Simulation summary

formula, symmetry, theory, remark, mixing energy relative to Sr₂CrTaO₆ and Ba₂CrTaO₆ in the I4/m structure [meV/atom]
BaSrCrTaO₆, No. 216, WC, not the ground state; doubtful: it includes the strain energy of another functional's geometry, 7.689